When a substitutional oxygen impurity at the arsenic site (O(As)) in GaAs (charge 0, spin 1/2, about C3v symmetry, nucleus: As with 4 Ga at 2.45 to 2.46 Å, 6.21 Å from the atom with the most spin, mean of 3 alike) is calculated with DD-PBE0 on HSE06 geometries (remark: this charge is never the stable one; the isotropic part lacks core polarization), the ⁷⁵As isotropic hfcc is 53.1 MHz and the ⁷⁵As anisotropic hyperfine constant b (A∥ = a + 2b) is 5.37 MHz.